Simulation summary

- Ag3 Pd1 Sc4 in P4/mmm, tetragonal: PBEsol (remark: without LO-TO splitting) top optical phonon 240 cm-1
- Ba1 F4 Pb1 in P4/mmm, tetragonal: HSE06 (remark: doubtful: it includes the strain energy of another functional's geometry) energy of formation -3.23 eV/atom
- Cu1 Hf1 Mn1 Rh1 in F-43m, cubic: PET-OMat-S (machine-learned potential) (remark: without LO-TO splitting) top optical phonon 186 cm-1
- ordered Ba0.5Ca0.5As in P-6m2, hexagonal, +2% uniaxial strain along [1-100], other dimensions held: PET-OMat-S+D3(BJ) (machine-learned potential) (remark: without LO-TO splitting) top optical phonon 208 cm-1
- Au3 Mo1 in R-3m, rhombohedral: MACE-MPA-0 (machine-learned potential) energy of formation 0.19 eV/atom
- Ba2Cl5 in Ibam: r2SCAN (remark: without LO-TO splitting) top optical phonon 217 cm-1
- LaScS2 in R3m: AM05 energy of formation -1.94 eV/atom
- IrAg2CuAl4 in P3m1: OFR2 density of states within about 0.2 eV of the Fermi level 0.234 states/eV per atom
- Zn4STe3 in C2/m: r2SCAN density 6.372 g/cm³, mean distance to the nearest neighbour 2.633 Å, lattice constant a 13.36 Å, lattice constant b 3.937 Å, lattice constant c 6.815 Å, β of the conventional cell 100.3 °
- K1 Sb1 Sr1 in F-43m, cubic: r2SCAN density 3.209 g/cm³, mean distance to the nearest neighbour 3.469 Å, lattice constant a 8.012 Å, mean distance from the Sb site to its 8 nearest neighbours 3.469 Å
- half-Heusler TaPtGa: PET-OMAD-S (machine-learned potential) bulk modulus 182 GPa
- Ag2 Mg1 S4 Sn1 in I-42m, tetragonal: SevenNet-l3i5 (machine-learned potential) (remark: without LO-TO splitting) top optical phonon 313 cm-1
- Ni2 Sc3 Zn1 in P4/mmm, tetragonal, +2.4% biaxial strain in the (100) plane, other dimensions held: PBEsol mean distance to the nearest neighbour 2.768 Å, shortest distance from Zn to its first shell of neighbours 2.908 Å, longest distance from Zn to its first shell of neighbours 3.320 Å
- Au2 Ba1 Ni1 in R-3m, rhombohedral: HSE06 energy of formation -0.31 eV/atom
- Au4 Pd1 Sn1 in C2/m, monoclinic, +2.25% biaxial strain in the (010) plane: HSE06 calculated band gap 0.00 eV
- Ba3 O8 Sb2 in R-3m, rhombohedral: PBEsol volume 17.2 Å³/atom